Simulation summary

amorphous-phase SiO₂, reaction Si-O + HBr → Si-Br + H-O of one molecule with one Si-O bond, scission of one 1.62 Å bond chosen for its low-energy product, with 4 O around the attacked silicon and 2 Si subtending 143° at the leaving oxygen by transition-state theory on r2SCAN+rVV10 (remark: not checked against measurements; a learned potential made the glass; no tunnelling or back reaction) -> log10 of the pre-exponential factor in s⁻¹ at 25 °C, including the zero-point contribution 11.1, log10 of the rate constant in s⁻¹ from the pre-reaction complex at 400 °C 0.7, common logarithm of the rate per bond in s⁻¹ at sorption equilibrium with 1 bar of gas at 400 °C -3.9, log10 of the pre-exponential factor in s⁻¹ at 400 °C, including the zero-point contribution 11.4, log10 of the rate constant in s⁻¹ from the pre-reaction complex at 900 °C 5.3, common logarithm of the rate per bond in s⁻¹ at sorption equilibrium with 1 bar of gas at 900 °C 0.1
hydrogenated amorphous silicon carbide (SiC:H) with 42% H (modelled as Si40C44H60), reaction Si-CH3 + HF → Si-F + CH4 of one molecule with one Si-CH3 bond, at one 1.88 Å bond picked for a low transition state, with the attacked Si bonded to 2 C and 2 Si, and the leaving C to 3 H and 1 Si at angles of 108°, 109° and 114° to the bond by transition-state theory on r2SCAN+rVV10 (remark: not checked against measurements; the glass is a bond-switching model; no tunnelling or back reaction) -> log10 of the pre-exponential factor in s⁻¹ at 25 °C, including the zero-point contribution 13.6, log10 of the rate constant in s⁻¹ from the pre-reaction complex at 400 °C 2.1, common logarithm of the rate per bond in s⁻¹ at sorption equilibrium with 1 bar of gas at 400 °C -2.8, log10 of the pre-exponential factor in s⁻¹ at 400 °C, including the zero-point contribution 12.7, log10 of the rate constant in s⁻¹ from the pre-reaction complex at 900 °C 6.3, common logarithm of the rate per bond in s⁻¹ at sorption equilibrium with 1 bar of gas at 900 °C 1.0
amorphous Si2N2O, reaction Si-N + NH3 → Si-NH2 + H-N of one molecule with one Si-N bond, at one 1.76 Å bond picked for a low transition state, with the attacked Si bonded to 2 O and 2 N, and the leaving N to 3 Si at angles of 116° and 130° to the bond by transition-state theory on r2SCAN+rVV10 (remark: not checked against measurements; a learned potential made the glass; rough, as the saddle's unstable mode wasn't resolved; no tunnelling or back reaction) -> log10 of the pre-exponential factor in s⁻¹ at 900 °C, including the zero-point contribution 13.1
amorphous SiO₂ with one OH group per six Si atoms (Si₃₆O₇₅H₆ model), reaction Si-OH + HCl → Si-Cl + H2O of one molecule with one Si-OH bond, reaction at Si in 4-fold O coordination, cleaving a representative 1.62 Å bond to O that links 1 H and 1 Si at an angle of 114° by transition-state theory on r2SCAN+rVV10 (remark: not checked against measurements; the glass is a bond-switching model; the highest of 2 saddles; no tunnelling or back reaction) -> log10 of the pre-exponential factor in s⁻¹ at 900 °C, including the zero-point contribution 12.0
organosilicate glass (SiCOH) with two methyl groups to three Si (modelled as Si27C18O45H54), reaction Si-CH3 + HBr → Si-Br + CH4 of one molecule with one Si-CH3 bond, at one 1.85 Å bond picked as typical, with the attacked Si bonded to 3 O and 1 C, and the leaving C to 3 H and 1 Si at angles of 108°, 112° and 113° to the bond by transition-state theory on r2SCAN+rVV10 (remark: not checked against measurements; the glass is a bond-switching model; a higher saddle may lie on the way; no tunnelling or back reaction) -> log10 of the pre-exponential factor in s⁻¹ at 900 °C, including the zero-point contribution 12.4
borophosphosilicate glass with a 3:2:14 molar ratio of boron to phosphorus to silicon (model composition Si₂₈B₆P₄O₇₅), reaction Si-O + NH3 → Si-NH2 + H-O of one molecule with one Si-O bond, scissile bond 1.66 Å, one site picked for a low-lying TS, Si reaction center bound to 4 O, departing O bound to 1 P and 1 Si at 123° from the scissile bond by transition-state theory on r2SCAN+rVV10 (remark: not checked against measurements; the glass is a bond-switching model; other bonds change too; no tunnelling or back reaction) -> log10 of the pre-exponential factor in s⁻¹ at 25 °C, including the zero-point contribution 14.1, log10 of the rate constant in s⁻¹ from the pre-reaction complex at 400 °C 7.5, log10 of the pre-exponential factor in s⁻¹ at 400 °C, including the zero-point contribution 13.6, log10 of the rate constant in s⁻¹ from the pre-reaction complex at 900 °C 10.1, log10 of the pre-exponential factor in s⁻¹ at 900 °C, including the zero-point contribution 13.6
Si₃₂P₄O₇₄ supercell representing PSG with Si/P = 8, reaction Si-O + H2O → Si-OH + H-O of one molecule with one Si-O bond, one 1.65 Å bond screened for low product energy, nearest neighbours 4 O for the attacked Si and 1 P plus 1 Si for the leaving O, whose bond angle is 130° by transition-state theory on r2SCAN+rVV10 (remark: not checked against measurements; the glass is a bond-switching model; rough, as the saddle's unstable mode wasn't resolved; no tunnelling or back reaction) -> log10 of the pre-exponential factor in s⁻¹ at 900 °C, including the zero-point contribution 11.9
organosilicate glass (SiCOH) with CH3/Si = 1 (Si₂₂C₂₂O₃₃H₆₆ model), reaction Si-O + NH3 → Si-NH2 + H-O of one molecule with one Si-O bond, attack on Si bonded to 3 O and 1 C, cleaving one typical 1.62 Å bond to O that bridges 2 Si at 150° by transition-state theory on r2SCAN+rVV10 (remark: not checked against measurements; the glass is a bond-switching model; no tunnelling or back reaction) -> log10 of the pre-exponential factor in s⁻¹ at 900 °C, including the zero-point contribution 11.5